First-principles data

formula & symmetry & theory & remark & result & measured \\
\hline
orthorhombic CaLaIrCu & Amm2 & HSE06 & - & transverse wave speed c_T in a polycrystalline solid 1.936 km s⁻¹; Debye temperature from elastic constants 223.9 K & - \\
tetragonal MgZnSi2P4 & I-4 & HSE06 & - & theoretical lowest direct bandgap 2.036 eV & - \\
rhombohedral AgTlSe2 & R-3m & WC & - & theoretical energy band gap 0.0 eV & AgTlSe2 (phase not stated): band gap = 0.72 eV \\
rhombohedral CsBaN3O6 & R3 & HSE06 & without LO-TO splitting & highest phonon wavenumber at q = 0 (without LO–TO splitting) 1431 1/cm & - \\
trigonal Li2NaTa3O9 & P-3m1 & r2SCAN & - & lowest optical-branch frequency at the BZ center (negative for an imaginary mode) -123.4 1/cm; average high-frequency dielectric constant 4.592; zero-frequency electronic refractive index (directional average) 2.143; Δn (n_e − n_o) -0.010 & - \\
cubic ScHfRuFe & F-43m & HSE06 & - & atomic volume 16 A^3/atom & - \\
BaHfIrAl & F-43m & PBEsol & - & lowest optical-branch frequency at the BZ center (negative for an imaginary mode) 91.28 1/cm & - \\
orthorhombic Mo2S3Se & Imm2 & HSE06 & - & E_f -0.6 eV/atom & - \\
CsYTeSe & R3m & PBEsol & - & electron effective mass m* 0.49 m_0 & - \\
ZrGe2CuN & P4/mmm & r2SCAN & - & E_f 0.1 eV/atom & - \\
monoclinic CaOF & C2/m & r2SCAN & - & E_f -3.2 eV/atom & - \\
orthorhombic SrN6 & Fddd & HSE06 & - & longest Sr bond length in the first coordination shell 2.734 Å & - \\
monoclinic Cu3TaSe2STe & Cm & r2SCAN & - & atomic volume 23 A^3/atom & - \\
monoclinic Zn3Pt6CoNi2 & C2/m & MACE-MPA-0 (machine-learned potential) & without LO-TO splitting & highest phonon wavenumber at q = 0 (without LO–TO splitting) 214 1/cm & - \\
monoclinic Sr2ZrPbO6 & Pm & SevenNet-0 (machine-learned potential) & - & bulk modulus K 56 GPa & - \\
cubic Mg2Y & Fd-3m & SevenNet-l3i5 (machine-learned potential) & - & lowest optical-branch frequency at the BZ center (negative for an imaginary mode) 83.36 1/cm & - \\